Computed values

vdW-DF2 predicts that atomic F adsorbed on TiN(111), with a full layer of O in the places of the next N (coverage 1.08 per nm²) (remark: not checked against measurements; an idealized termination; a bond of the surface opens) has an adsorption energy (negative if bound) of -5.71 eV and an adsorption energy (against half a free F2 molecule) of -4.79 eV.
transition-state theory on r2SCAN+rVV10 gives HfCl4 adsorbed on a full inhibitor layer of butylphosphonic acid (bound by BuPO3H2 → PC4H10O3* + ½ H2; 5.7 per nm²), less one molecule per cell, on clean Ru(0001) (1.57 nm² surface unit cell, gas-phase pressure of 10 Pa) (remark: not checked against measurements; the reference layer relaxed to a lower form; with estimated vibrations) a log10 of the equilibrium fractional coverage by the intact molecule, ignoring reactions (250 °C) of -10.2.